an isolated slab with 8 metal-atom layers built from bulk P42/nmc HfO₂ in the (100) orientation (indexed to lattice parameters 3.6, 3.6 and 5.2 Å, peroxo groups on both faces, from 3 added O per 37 Å² cell on each) was studied in r2SCAN on r2SCAN+rVV10 geometries (remark: not checked against measurements), where its relative energy of the parent bulk polymorph, referenced to bulk monoclinic P21/c equals 147.5 meV per cation.
the gas-phase dissociation PtI3⁺ (rearranged) → PtI2 + I⁺ was studied in ωB97M-V//ωB97X-D3(BJ) (remark: not checked against measurements; includes a large, rough spin-orbit shift; a ground state's spin is unsure), where its D(0 K) equals 2.82 eV.
Within ωB97M-V//ωB97X-D3(BJ), the gas-phase dissociative electron attachment e⁻ + Ru(allyl)I(CO)2 → RuI(CO)2⁻ + allyl (remark: not checked against measurements) is found to have a thermochemical onset at 0 K of -0.14 eV.
Within optB88-vdW//rev-vdW-DF2, the reaction AlH(CH3)2I* + TiI3* → Ti(CH3)I3* + AlH(CH3)I* on Al-terminated Al3Ti(110) (remark: this method puts whole depositions too far uphill; a bond is so stretched that an adsorbate may be little more than its pieces) is found to have a ΔrE for separately adsorbed species of -0.10 eV.
Migration of the oxygen interstitial in Pd₂Si [P6̄2m] (along the slowest direction, in the (001) plane) was studied in RPBE + harmonic transition-state theory on rescaled r2SCAN geometries and vibrations (remark: not checked against measurements; one saddle of the network is mostly a move of host atoms, with an assumed prefactor; reaching this path from the most stable site may cost more), where its log10 diffusivity (m²/s, T = 100 °C) equals -28.6, its log10 diffusivity (m²/s, T = 400 °C) equals -19.2, its log10 diffusivity (m²/s, T = 800 °C) equals -14.9, its diffusion activation energy Q (from the slope of the Arrhenius plot at 400 °C) equals 1.56 eV and its log₁₀[D₀/(m² s⁻¹)] at 400 °C equals -7.6.
Within r2SCAN+rVV10//rev-vdW-DF2, CH₃CH₂C adsorbate on the silicon-terminated (112) face of tetragonal-phase MoSi₂ (remark: the same calculation in rev-vdW-DF2 missed its lab check) is found to have a formation energy with CH₄(g) and H₂(g) as reference states of 2.15 eV.
Within r2SCAN ΔSCF on r2SCAN+rVV10 geometries, an O atom (bonded to C, and to Zr of the surface) of intact adsorbed Mo(CO)6 on hydroxylated m-ZrO₂(1̄11) at a bridging OH coverage of 4.5 nm⁻² (coverage 0.75 × 10¹⁴ cm⁻²) (remark: not checked against measurements) is found to have a core-level O 1s binding-energy shift (relative to O bonded to C in gaseous hexacarbonylmolybdenum) of -0.68 eV, an initial-state part of the O 1s shift (relative to O bonded to C in gaseous hexacarbonylmolybdenum) of 0.36 eV and a final-state (screening) part of the O 1s shift (relative to O bonded to C in gaseous hexacarbonylmolybdenum) of -1.04 eV.
Within r2SCAN meta-GGA, an O atom (bonded to 2 Ga and 1 Zn; 3.59 Å from the defect) at interstitial H (charge -1; as a hydroxyl; nearest metals Zn at 2.5 Å, Ga at 2.5 Å, In at 2.6 Å, Zn at 2.6 Å and Zn at 2.9 Å) in a-In–Ga–Zn–O with cation ratio In:Ga:Zn = 1:3:6 (remark: not checked against measurements; a learned potential made the glass; metals trap two of the electrons, and in HSE06 such forms are almost never as stable as charge +1; includes a lasting rearrangement of the glass; without the cell's charged background, about 0.2 eV higher per unit of positive charge; with the core hole its sign may differ) is found to have an O 1s binding energy shift without final-state effects, relative to the O average in the defect-free film of 0.11 eV and an O 1s binding energy shift in the initial-state approximation, relative to the same atom without the defect of 0.09 eV.
Within PBEsol + Boltzmann transport with a constant mean free path, ScNiSn [Pnma] (DFT-r2SCAN optimised structure, b0 < a0 < c0) (remark: the same calculation in r2SCAN missed its lab check; so anisotropic that a polycrystal's value can lie far from the mean) is found to have an ordinary low-field Hall coefficient RH for B ∥ a at 295 K (negative for electrons) of 5.35 ×10⁻¹⁰ m³/C, an ordinary RH (B ∥ b, B → 0, 295 K) of 1.51 ×10⁻¹⁰ m³/C, an ordinary Hall coefficient R0 in the low-field limit (T = 295 K, H ∥ c, negative for electrons) of 3.26 ×10⁻¹⁰ m³/C and a directionally averaged low-field Hall coefficient R0 at T = 295 K of 3.37 ×10⁻¹⁰ m³/C.
Within transition-state theory on r2SCAN+rVV10, the reaction Ru(EtCp)2 → C14H17Ru* + H* (by C-H scission, on the surface's metal atoms; Ru(EtCp)2 = bis(ethylcyclopentadienyl)ruthenium) at a full inhibitor layer of trimethoxy(propyl)silane (bound by Si(nPr)(OMe)3 → SiC5H13O2* + CH3O*; 1.7 per nm²) on clean (100)-oriented TiN surface (1.78 nm² periodic slab, gas held at 10 Pa) (remark: not checked against measurements; from a constrained structure, not a true saddle; its electronic state is in doubt; other bonds change too; with estimated vibrations) is found to have an Arrhenius activation energy referenced to the adsorbed state at 250 °C of 1.95 eV, a log10 of the first-order pre-exponential factor for reaction of the adsorbed species in s⁻¹ at 250 °C of 13.5 and a log10 of the first-order rate constant for reaction of the adsorbed species, in s⁻¹, at 250 °C of -5.3.
Within optB88-vdW//rev-vdW-DF2, the reaction CH3CH(CH3)OH(g) → 1/2 C(s) + 1/2 CO2(g) + 2 CH4(g) (remark: not checked against measurements) is found to have a ZPE-uncorrected reaction energy (electronic energies only) of -0.70 eV, a Gibbs free energy of reaction at 200 °C and 1 bar partial pressure of each gas of -1.75 eV, a Gibbs free energy of reaction at 300 °C and 1 bar partial pressure of each gas of -1.94 eV and a Gibbs free energy of reaction at 400 °C and 1 bar partial pressure of each gas of -2.12 eV.
a free-standing (010) film of 6 cation layers cut from monoclinic (P21/c) Hf0.5Zr0.5O2 (Hf and Zr in alternate planes, with 3 H2O taken up on each face per 27 Å² cell) was studied in HSE06 on r2SCAN+rVV10 geometries (remark: not checked against measurements; some molecules are loosely bound and turn easily; sensitive to the arrangement of H; the k-mesh can miss a band edge), where its χ (from bulk CBM, face with higher E_vac) equals 1.19 eV and its bulk-based EA of the surface with the lower E_vac equals 1.11 eV.
Within ωB97M-V//r2SCAN+rVV10, the reaction [C11H19O2]* + Ru(EtCp)2 → EtCp* + [C11H19O2]Ru(EtCp) (Ru(EtCp)2 = bis(ethylcyclopentadienyl)ruthenium) at a full inhibitor layer of 2,2,6,6-tetramethyl-3,5-heptanedione (enol) (bound by Hthd + NH2* → C11H19O2* + NH3; 1.7 per nm²), less one molecule per cell, on amorphous Si3N4 with 4.3 NH2 and 4.3 NH per nm² (1.16 nm² cell) (remark: not checked against measurements; from a constrained structure, not a true saddle; its edge-sharing tetrahedra may be unusually reactive; one patch of a glass that a learned potential made; the reference layer relaxed to a lower form; the slab has a lower form) is found to have an apparent barrier (transition state vs. separated reactants) of 6.56 eV.
the gas-phase reaction CH3CH2OH → C2H4 + H2O was studied in transition-state theory on ωB97M-V//PBE0-D3(BJ) with Lindemann falloff (remark: this method missed its lab check on main-group rates), where its log10 of the first-order rate constant in s⁻¹ at 300 °C under 100 Pa of N₂ equals -11.2.
the homogeneous gas-phase protolytic reaction between InCl₃ and HI producing InCl₂I and HCl was studied in ωB97M-V//ωB97X-D3(BJ), where its enthalpy change of the reaction at 298 K equals -29.1 kJ/mol, its Gibbs free energy change for the reaction at 100 °C and 1 bar equals -31.1 kJ/mol, its Gibbs free energy change for the reaction at 200 °C and 1 bar equals -31.5 kJ/mol, its Gibbs free energy change for the reaction at 300 °C and 1 bar equals -31.9 kJ/mol and its Gibbs free energy change for the reaction at 400 °C and 1 bar equals -32.2 kJ/mol.
the product complex of the gas-phase protolysis MoCp(CO)2(NO) + HCl → MoCl(CO)2(NO) + CpH (spin singlet) was studied in r2SCAN-D4//ωB97X-D3(BJ) (remark: not checked against measurements), where its ΔH(298 K) relative to separated reactants equals 9.1 kJ/mol.